| Crystal | Symmetry | Method | Incompressibility [GPa] |
|---|---|---|---|
| ScIn7N8 | C2/m | GFN1-xTB (tight binding) | 71 |